Simulation summary

The reaction Ge-S + HCl → Ge-Cl + H-S of one molecule with one Ge-S bond in glassy GeS₂ (scission of a representative 2.27 Å bond, with 4 S around the attacked germanium and 2 Ge subtending 82° at the leaving sulfur) was studied in PBE0-D3(BJ) on r²SCAN+rVV10 geometries (remark: a learned potential made the glass; a higher saddle may lie on the way), where its calculated Eg (Γ point, TS) equals 3.07 eV.

Within PBE0-D3(BJ) on r²SCAN+rVV10 geometries, the reaction Al-O + NH3 → Al-NH2 + H-O of one molecule with one Al-O bond in amorphous LaAlO3 (at one 1.81 Å bond picked as typical, with the attacked Al bonded to 4 O, and the leaving O to 2 Al and 2 La at angles of 94°, 97° and 158° to the bond) (remark: a learned potential made the glass; the attacked bond doesn't fully break) is found to have a calculated Eg (Γ point, TS) of 5.70 eV.

The reaction Ta-N + H2S → Ta-SH + H-N of one molecule with one Ta-N bond in amorphous Ta3N5 (at one 2.01 Å bond picked for a low transition state and as typical, with the attacked Ta bonded to 5 N, and the leaving N to 3 Ta at angles of 101° and 141° to the bond) was studied in PBE0-D3(BJ) on r²SCAN+rVV10 geometries (remark: a learned potential made the glass; the molecule falls apart with no barrier; the attacked bond doesn't fully break), where its calculated Γ-point electronic gap of the cell in the reaction's final state equals 3.06 eV.

The reaction Si-O + HCl → Si-Cl + H-O of one molecule with one Si-O bond in amorphous Zn2SiO4 (at one 1.61 Å bond picked for a low transition state, with the attacked Si bonded to 4 O, and the leaving O to 1 Si and 2 Zn at angles of 100° and 163° to the bond) was studied in PBE0-D3(BJ) on r²SCAN+rVV10 geometries (remark: a learned potential made the glass), where its calculated HOMO–LUMO gap at Γ of the initial molecule-free cell equals 4.85 eV.

Within PBE0-D3(BJ) on r²SCAN+rVV10 geometries, the reaction La-O + HBr → La-Br + H-O of one molecule with one La-O bond in glassy La₂Si₂O₇ (at one representative 2.46 Å La–O bond, attacked La coordinated by 6 O, leaving O by 1 Si and 2 La at 120° and 132° to that bond) (remark: a learned potential made the glass; the molecule falls apart with no barrier) is found to have a calculated Γ-point electronic gap of the cell in the reaction's final state of 6.04 eV.

Within PBE0-D3(BJ) on r²SCAN+rVV10 geometries, the reaction Si-O + H2 → Si-H + H-O of one molecule with one Si-O bond in amorphous Si4O5N2 (at one 1.65 Å bond picked for a low transition state and for a low product, with the attacked Si bonded to 2 O and 2 N, and the leaving O to 2 Si at an angle of 91° to the bond) (remark: a learned potential made the glass) is found to have a calculated HOMO–LUMO gap at Γ of the initial molecule-free cell of 6.07 eV, a calculated reactant-state energy gap of the cell at the Gamma point (molecule alongside) of 6.11 eV, a calculated Eg (Γ point, TS) of 6.06 eV and a calculated Γ-point electronic gap of the cell in the reaction's final state of 6.14 eV.

Within PBE0-D3(BJ) on r²SCAN+rVV10 geometries, the reaction Sn-O + H2O → Sn-OH + H-O of one molecule with one Sn-O bond in amorphous ZnSnO3 (at one 2.02 Å bond picked for a low transition state, with the attacked Sn bonded to 5 O, and the leaving O to 1 Zn and 2 Sn at angles of 117° and 141° to the bond) (remark: a learned potential made the glass) is found to have a calculated HOMO–LUMO gap at Γ of the initial molecule-free cell of 3.13 eV, a calculated reactant-state energy gap of the cell at the Gamma point (molecule alongside) of 3.22 eV, a calculated Eg (Γ point, TS) of 3.17 eV and a calculated Γ-point electronic gap of the cell in the reaction's final state of 3.16 eV.

The reaction Si-O + HCl → Si-Cl + H-O of one molecule with one Si-O bond in glassy MgSiO₃ (scission of one typical 1.6 Å bond, first shell of attacked Si: 4 O, of departing O: 1 Si + 2 Mg, O-centered angles involving this bond 103° and 137°) was studied in PBE0-D3(BJ) on r²SCAN+rVV10 geometries (remark: a learned potential made the glass; the molecule splits at another bond first), where its calculated Γ-point electronic gap of the cell in the reaction's final state equals 6.47 eV.

The reaction Si-O + HBr → Si-Br + H-O of one molecule with one Si-O bond in amorphous Hf2Si2O5N2 (at one 1.64 Å bond picked for a low transition state, with the attacked Si bonded to 4 O, and the leaving O to 2 Si at an angle of 135° to the bond) was studied in PBE0-D3(BJ) on r²SCAN+rVV10 geometries (remark: a learned potential made the glass; the molecule splits at another bond first), where its calculated Γ-point electronic gap of the cell in the reaction's final state equals 4.97 eV.

Within PBE0-D3(BJ) on r²SCAN+rVV10 geometries, the reaction Si-H + HBr → Si-Br + H2 of one molecule with one Si-H bond in hydrogenated silicon-rich silicon nitride (SRN, a-SiN:H, H atomic fraction 13%) represented by Si₅₂N₅₆H₁₆ (one typical 1.48 Å Si–H bond, bonded neighbours: 1 H and 3 N for the target Si, 1 Si for the outgoing H) (remark: the glass is a bond-switching model; the molecule splits at another bond first) is found to have a calculated Γ-point electronic gap of the cell in the reaction's final state of 4.08 eV.

The reaction Si-O + HBr → Si-Br + H-O of one molecule with one Si-O bond in amorphous HfSiO4 (at one 1.61 Å bond picked for a low transition state, with the attacked Si bonded to 4 O, and the leaving O to 1 Si and 1 Hf at an angle of 109° to the bond) was studied in PBE0-D3(BJ) on r²SCAN+rVV10 geometries (remark: a learned potential made the glass; the attacked bond doesn't fully break), where its calculated Γ-point electronic gap of the cell in the reaction's final state equals 6.44 eV.

The reaction Si-O + HBr → Si-Br + H-O of one molecule with one Si-O bond in fluorosilicate glass (SiOF) with 7% F (modelled as Si36F8O68) (at one 1.62 Å bond picked as typical, with the attacked Si bonded to 4 O, and the leaving O to 2 Si at an angle of 142° to the bond) was studied in PBE0-D3(BJ) on r²SCAN+rVV10 geometries (remark: the glass is a bond-switching model; the highest of 2 saddles), where its calculated Eg (Γ point, TS) equals 6.45 eV.

The reaction Si-C + HBr → Si-Br + H-C of one molecule with one Si-C bond in hydrogenated amorphous silicon carbide (a-SiC:H, 42 at.% H, Si₄₀C₄₄H₆₀ cell) (at one 1.88 Å bond picked as typical, with the attacked Si bonded to 3 C and 1 Si, and the leaving C to 2 H and 2 Si at angles of 101°, 113° and 116° to the bond) was studied in PBE0-D3(BJ) on r²SCAN+rVV10 geometries (remark: the glass is a bond-switching model; a higher saddle may lie on the way), where its calculated Eg (Γ point, TS) equals 4.43 eV.

Within PBE0-D3(BJ) on r²SCAN+rVV10 geometries, the reaction Nb-O + HCl → Nb-Cl + H-O of one molecule with one Nb-O bond in glassy Nb₂O₅ (one typical bond, r = 1.9 Å, θ(Nb–O–Nb) = 106°/131° to it, nearest neighbors of attacked Nb: 6 O, of leaving O: 3 Nb) (remark: a learned potential made the glass) is found to have a calculated HOMO–LUMO gap at Γ of the initial molecule-free cell of 4.87 eV.

The reaction Si-Si + HCl → Si-Cl + H-Si of one molecule with one Si-Si bond in amorphous SiOₓ with x = 1.75 (modelled as Si40O70) (at one 2.34 Å bond picked as typical, with the attacked Si bonded to 3 O and 1 Si, and the leaving Si to 3 O and 1 Si at angles of 102°, 115° and 120° to the bond) was studied in r²SCAN+rVV10 (remark: the glass is a bond-switching model), where its calculated HOMO–LUMO gap at Γ of the initial molecule-free cell equals 4.81 eV, its calculated reactant-state energy gap of the cell at the Gamma point (molecule alongside) equals 4.80 eV and its calculated Γ-point electronic gap of the cell in the reaction's final state equals 5.00 eV.